Compound	Space group	System	Theory	Remark	Substitution energy [eV]
tetragonal BaMg<sub>2</sub>AgZn	I4mm	Cd replacing Ag, on 1 of 9 sublattice sites	vdW-DF2	doubtful: it includes the strain energy of another functional's geometry	0.13
tetragonal La<sub>3</sub>Cu<sub>4</sub>Al<sub>4</sub>	I-42m	Ni replacing Cu, on 1 of 12 sublattice sites	r2SCAN meta-GGA	-	-0.21
ramsdellite TiO<sub>2</sub>	-	Cr replacing Ti, on 1 of 8 sublattice sites	optB88-vdW	doubtful: it includes the strain energy of another functional's geometry	4.06
Zr2TiVN4	R3m	Fe substituting for V, 1 in 4	r2SCAN meta-GGA	doubtful: the cells may be in different spin or electronic states, so their differences needn't come from the stated change	1.12
rhombohedral InGaZnO<sub>4</sub>	R3m	Ge replacing Zn, on 1 of 4 sublattice sites	r2SCAN meta-GGA	-	2.51
cubic HfZrTa<sub>4</sub>	F-43m	vanadium replacing Hf, on 1 of 4 sublattice sites	MACE-MPA-0 (machine-learned potential)	-	1.72
monoclinic Y<sub>6</sub>AuAg<sub>5</sub>	P2/m	Zn replacing Au, on 1 of 4 sublattice sites	HSE06 hybrid DFT	-	1.05
trigonal Pd<sub>6</sub>NiAu<sub>2</sub>Sn<sub>6</sub>	P3m1	In replacing Sn (site 4 of 6), on 1 of 18 sublattice sites	r2SCAN+SOC	doubtful: it includes the strain energy of another functional's geometry	-0.31
tetragonal MgHg<sub>2</sub>Zn<sub>2</sub>Se<sub>5</sub>	I-4m2	Cd replacing Zn, on 1 of 10 sublattice sites	r2SCAN+rVV10	doubtful: it includes the strain energy of another functional's geometry	0.15
cubic TiNbCo<sub>6</sub>	Fm-3m	Zr replacing Ti, on 1 of 4 sublattice sites	r2SCAN+SOC	-	0.49
trigonal SrCa<sub>3</sub>Cu<sub>4</sub>	P3m1	Ag replacing Cu (site 2 of 4), on 1 of 16 sublattice sites	HSE06 hybrid DFT	doubtful: it includes the strain energy of another functional's geometry	-0.09
monoclinic In<sub>4</sub>AlN<sub>2</sub>As<sub>3</sub>	Cm	Cd replacing In (next to 4 As), on 1 of 12 sublattice sites	HSE06 hybrid DFT	-	0.65
vysotskite (PdS)	P4<sub>2</sub>/m	Zn replacing Pd (site 3 of 3), on 1 of 16 sublattice sites	HSE06 hybrid DFT	-	0.01
orthorhombic Ag<sub>2</sub>BiSbSe<sub>4</sub>	Imma	I replacing Se (next to 3 Ag, 1 Bi and 2 Sb), on 1 of 16 sublattice sites	rev-vdW-DF2	doubtful: it includes the strain energy of another functional's geometry	0.20
rhombohedral InSbTe<sub>2</sub>	R3m	Se replacing Te (site 1 of 2), on 1 of 14 sublattice sites	MS1	-	-0.12
rhombohedral MoB<sub>2</sub>	-	Al replacing Mo, on 1 of 8 sublattice sites	HSE06 hybrid DFT	doubtful: it includes the strain energy of another functional's geometry	1.62
geikielite (MgTiO3)	R-3	As substituting for Ti, 1 in 8	r2SCAN meta-GGA	-	7.45
rhombohedral LaIr<sub>2</sub>CoAl<sub>4</sub>	R-3m	Ru replacing Ir, on 1 of 8 sublattice sites	r2SCAN meta-GGA	-	1.01
MAX-phase Ta<sub>2</sub>GaC	-	As replacing Ga, on 1 of 8 sublattice sites	PET-OMat-S (machine-learned potential)	-	0.22
trigonal NaBa<sub>2</sub>Ta<sub>3</sub>O<sub>9</sub>	P-3m1	N replacing O (4-fold site), on 1 of 18 sublattice sites	r2SCAN meta-GGA	-	2.43
orthorhombic Ta<sub>2</sub>Nb<sub>10</sub>Sn<sub>3</sub>As	Pmmm	Pb replacing Sn (next to 10 Nb and 2 Ta), on 1 of 6 sublattice sites	BEEF-vdW	doubtful: it includes the strain energy of another functional's geometry	1.29
benitoite-type BaSi<sub>4</sub>O<sub>9</sub>	-	Ir replacing Si (4-fold site), on 1 of 8 sublattice sites	SevenNet-0 (machine-learned potential)	-	7.97
monoclinic NbTe<sub>4</sub>	C2/c	Cd replacing Nb, on 1 of 6 sublattice sites	HSE06 hybrid DFT	doubtful: it includes the strain energy of another functional's geometry	2.61
triclinic Pb<sub>3</sub>CdSSe<sub>3</sub>	P1	Ag replacing Cd, on 1 of 4 sublattice sites	r2SCAN meta-GGA	-	1.53
hexagonal InGaS<sub>3</sub>	P6<sub>1</sub>	P replacing S (site 2 of 3), on 1 of 18 sublattice sites	r2SCAN+D4	doubtful: it includes the strain energy of another functional's geometry	2.31
monoclinic AgFeS<sub>2</sub>O<sub>8</sub>	C2/m	Mn replacing Fe, on 1 of 4 sublattice sites	DFT (PBEsol)	not the ground state	-0.86
trigonal PdAuNiSn<sub>2</sub>	P3m1	Sb replacing Sn (next to 3 Ni and 3 Pd), on 1 of 12 sublattice sites	r2SCAN meta-GGA	-	0.34
MgAl2O4 spinel	Fd-3m	In substituting for Al, 1 in 16	PET-OMat-S+D3(BJ) (machine-learned potential)	-	4.54
trigonal In<sub>2</sub>GaSb<sub>3</sub>	P3m1	Hg replacing Ga (site 1 of 2), on 1 of 8 sublattice sites	r2SCAN+SOC	-	0.58
chalcopyrite CdSnAs<sub>2</sub>	-	Mo replacing Cd, on 1 of 8 sublattice sites	r2SCAN meta-GGA	-	2.15
orthorhombic RuB<sub>2</sub>	Pmmn	Be replacing Ru, on 1 of 8 sublattice sites	r2SCAN+SOC	-	2.37
hexagonal HfPdNiAl	P6<sub>3</sub>mc	Cu replacing Ni, on 1 of 8 sublattice sites	DFT (PBEsol)	-	0.48